Crystal & Space group & Case & Theory & Remark & Result \\
\hline
Zr-O bond-breaking step in wet etching of ZrO2 (modeled by the Zr(OH)F2-OZr(OH)3 cluster) by liquid water & - & 3 extra explicit H2O, pure water, hydrolysis reaction & ωB97M-V/SMD//B3LYP-D4 & this method missed its lab check; includes the metal's uptake of water; the metal may hold too few waters; forms with a further bridge, which can be much lower, were left out & ΔEel(separated reactants → reactant complex) -153.1 kJ mol⁻¹; ΔE‡ for Zr–O cleavage relative to separated reactants -101.6 kJ mol⁻¹; product complex (PC) electronic energy relative to infinitely separated reactants -116.7 kJ mol⁻¹ \\
sub-surface interstitial N below Ni(111) in its ferromagnetic state & - & weakest-bound of 2 N_ads per cell (4.2 nm⁻²) taken to its lowest-energy site with depth between 2.15 and 4.3 Å, the rest remaining N_ads & rev-vdW-DF2 & - & signed vertical distance of N above the clean slab's top atoms -2.94 Å; closest nitrogen–nickel contact distance 1.83 Å; nearest-neighbor N–N distance between this atom and the rest of the layer 4.36 Å; N Bader charge -0.95 e; slab magnetic moment change -4.5 Bohr magnetons \\
clean m-HfO2(001) & - & reacted BF3 (split into BF2 (on Hf and O) and F (on Hf)), surface coverage 0.95 nm⁻² & r²SCAN on r²SCAN+rVV10 geometries & the surface is metastable, as it has a lower form; other products may be lower & adsorbate-induced vacuum level shift relative to the adsorbate-free surface 0.74 eV \\
ring-opening step cyclo[CCCHCCH(O)CH]* -> CHCCCHCCHO* on the Ir(100) surface & - & - & rev-vdW-DF2 & not checked against measurements & reaction energy for separately adsorbed reactants and products -1.77 eV \\
reaction Al(N(CH3)2)2F* → Al(N(CH3)2)2* + F* on Al-terminated D023-ZrAl3(110) & - & - & rev-vdW-DF2 & this method puts whole depositions too far uphill & reaction energy for separately adsorbed reactants and products 0.32 eV \\
adsorbed Al(C2H5)3 splitting into adsorbed Al(C2H5)2 and C2H5 on the η2-CuAl(001) slab (Al/Cu-terminated, axes b < c < a) & - & - & harmonic transition-state theory on optB88-vdW//rev-vdW-DF2 & the same calculation in rev-vdW-DF2 missed its lab check on barriers; the saddle has no imaginary mode on a rigid slab & log10 kf(200 °C) in s⁻¹ 11.9; log10 kf(300 °C) in s⁻¹ 12.0; log10 kf(400 °C) in s⁻¹ 12.0; log10 of the site-normalized backward rate constant in s⁻¹ at unit coverages, 300 °C 8.0; log10 of the fraction of gas-phase collisions with the surface that lead to reaction at 300 °C 0.0 \\
Ta4N3 & I4/mmm & Nb on Ta's site, vacancy-ordered rock-salt structure, the lowest of the inequivalent sites & optB86b-vdW on r²SCAN geometries & not checked against measurements & Nb impurity formation energy, referenced to bulk Nb and bulk Ta -0.23 eV \\
Se_S–V_S complex with both defects in the same S plane of free-standing monolayer 2H-WS2 & - & - & HSE06 & not checked against measurements & pair binding energy for neutral pair from neutral constituents (positive = bound) 0.01 eV \\
amorphous InGaZnO4 with a surface OH density of 6.9 nm⁻² & - & band of the O-H stretch of hydrogen-bonded OH bonded to Ga and In (the lower in wavenumber of 2 such; one mode per cell) at the reacting site after the step O-H* + MoO2Cl2 → O-MoO2Cl* + HCl, supercell cross-section 1.2 nm² & r²SCAN+rVV10 & one small patch, and a learned potential made the glass; the product may have lower forms & bond length averaged over the stretching bonds 0.987 Å; bond-projected interatomic force constant in Cartesian coordinates 38.0 eV/Å²; H···O hydrogen bond distance 1.75 Å \\
MgO & - & Li-vacancy pair (Li_Mg–V_Mg), charge 0, spin 1/2, about C2v symmetry, nucleus: Mg with 6 O at 2.02 to 2.32 Å, 2.32 Å from the atom with the most spin, mean of 4 alike & PBEsol on HSE06 geometries & - & ²⁵Mg NQCC 7.91 MHz; spin-up minus spin-down electron count in the atom's Voronoi cell -0.001 electrons \\
Si(100)-(2×1) fully covered by NH2–Si–Si–H dimers, all oriented the same way within the row & - & etch step (*Si)2(*SiH)Si(NH2) + HCl(g) → (*Si)2(*SiH)SiCl + NH3(g) (HCl replacing NH2), supercell cross-section 1.18 nm² & HSE06-D3(BJ)//r²SCAN+rVV10 & not checked against measurements & energy of the separated products relative to the separated reactants -0.74 eV; energy of reaction from infinitely separated reactants to surface-bound products prior to desorption -1.00 eV; E_des of the gaseous product 0.27 eV \\
adsorbate-free AlN(10-10) & - & reaction N2H4(g) → NH2* + NH2* (dissociative adsorption; NH2 goes to the Al atom and NH2 to the N atom) at two bonded surface atoms (bare Al and bare N), periodic surface cell, 1.23 nm² & rev-vdW-DF2//r²SCAN+rVV10 & r2SCAN+rVV10 missed its lab check on barriers; a lower path may exist; a spin crossing wasn't calculated; one fragment hasn't reached its own site & activation energy with respect to the adsorbed reactant 1.25 eV; ΔETS with reactants at infinite separation as reference -1.30 eV \\